Computed values

rhombohedral Bi [R-3m], (10-11) facet, A7-type, 18.7 Å thick slab, stepped surface, 2D cell a = 9.06 Å, b = 9.80 Å, γ = 62°, one of its two faces, the Bi atom at a depth of 0.99 Å below the topmost atom; r2SCAN meta-GGA (remark: may depend on the slab's thickness); Bader charge: -0.02 e; closest Bi–Bi separation: 3.056 angstrom
hexagonal IrAl$_{3}$ [P6$_{3}$/mmc], (0001) facet, Na$_{3}$As prototype, 15.5 Å slab, stepped termination, a = 8.53 Å, b = 8.53 Å, γ = 60°, on one of the two slab faces, Al atom lying 0.98 Å below the outermost atom; r2SCAN meta-GGA (remark: r2SCAN probably overstates the clean faces' magnetism; may depend on the slab's thickness); Bader charge: 2.00 e; nearest Al–Ir separation: 2.402 angstrom
SiO2 [P42/mnm], (001) surface, rutile-type structure, 16.0 Å slab, with a stepped cut in a cell of 5.92 × 5.92 Å, for the Si atom 0.49 Å below the outermost atom; r2SCAN meta-GGA (remark: may depend on the slab's thickness); Bader charge: 3.19 e; nearest Si–O separation: 1.619 angstrom
hexagonal MoC [P-6m2], (10-10) facet, stepped WC-type slab (17.7 Å thick, 5.64 × 5.82 Å lateral cell), one of its two surfaces, the C atom nearest the surface; r2SCAN meta-GGA; Bader partial charge Q$_{B}$ (min. of 2 distinct values): -1.41 e; Bader atomic charge (maximum of 2 unique values): -1.21 e; minimum C–Mo separation (smallest of its 2 different values): 2.087 angstrom; distance from carbon to the closest molybdenum atom (greater of 2 distinct values): 2.138 angstrom
HfC [Fm-3m], (111) surface, 16.1 Å slab, with a stepped cut in a cell of 6.56 × 6.56 Å at 60°, on one of the slab's two faces, for the Hf atom 1.12 Å below the outermost atom; r2SCAN meta-GGA (remark: r2SCAN probably overstates the clean faces' magnetism; may depend on the slab's thickness); Bader charge: 1.61 e; nearest Hf–C separation: 2.125 angstrom; local magnetic moment: 0.24 μB
cubic InAs [F-43m], (111) facet, 21.2 Å slab with stepped termination, surface cell a = 8.64 Å, b = 8.64 Å, γ = 60°, one of its two surfaces, outermost In site; r2SCAN meta-GGA (remark: may depend on the slab's thickness); Bader partial charge Q$_{B}$ (min. of 2 distinct values): 0.69 e; Bader atomic charge (maximum of 2 unique values): 0.70 e; minimum In–As separation (smallest of its 2 different values): 2.598 angstrom; distance from indium to the closest arsenic atom (greater of 2 distinct values): 2.709 angstrom
hexagonal TaN [P-6m2], (11-20) facet, stepped WC-type slab (16.1 Å thick, 2.88 × 10.17 Å lateral cell), one of its two surfaces, N at 0.47 Å depth below the top atom; r2SCAN meta-GGA (remark: r2SCAN probably overstates the clean faces' magnetism); Bader charge: -1.60 e; nearest N–Ta separation: 2.092 angstrom; local magnetic moment: 0.00 μB
cubic BAs [F-43m], (111) facet, 19.3 Å slab, cut between atomic planes 2.07 Å apart, with B outermost on one side and As on the other, reconstructed in a cell of 3.38 × 5.86 Å, on the side cut with B outermost, for the B atom 1.35 Å below the outermost atom; r2SCAN meta-GGA (remark: may depend on the slab's thickness); Bader charge: 0.13 e; closest B–B separation: 1.639 angstrom
LiF [Fm-3m], (111) surface, 16.1 Å slab, with a stepped cut in a cell of 5.64 × 5.64 Å at 60°, on one of the slab's two faces, for the outermost Li atom; r2SCAN meta-GGA (remark: a lower structure may be missing; may depend on the slab's thickness); Bader charge: 0.91 e; nearest Li–F separation: 1.772 angstrom